Simulation summary

Compound & Space group & Method & Result & measured \\
\hline
A15 Nb3Os & Pm-3n & r2SCAN & ε1 at 633 nm 1.9; Im(ε) at 633 nm 37 & - \\
RbSH & P21/m & GW (G0W0 from r2SCAN) & calculated Eg 5.8 eV & - \\
CsLi2CeBr6 & R-3 & r2SCAN+U & Ce magnetic moment 1.01 Bohr magnetons & - \\
La5Bi4Te & Immm & r2SCAN+rVV10 & shear modulus 31.0 GPa; Young's modulus 78.2 GPa; Poisson's coefficient ν 0.26; ρ_calc 7.69 g/cm3; K 54.8 GPa; universal anisotropy index A^U 1.9 & - \\
La4AgIn3 & P4/mmm & r2SCAN & electronic density of states at the Fermi level N(EF) 0.71 per eV per atom & - \\
Zr4PdSi & P4/mcc & r2SCAN & absolute value of the nuclear quadrupole coupling constant of palladium 109 MHz; highest ν_NQR(Pd) 32.7 MHz; EFG Vzz (Si) 4.78 ×10²¹ V/m²; asymmetry parameter of the electric field gradient at Si 0.00 & - \\
EuBi2S4 & Pnma & HSE06 & calculated Eg 1.2 eV & - \\
As2S3 & C2/m & HSE06 & calculated Eg 1.4 eV & As2S3 (monoclinic, P21/c): band gap = 2.5 eV \\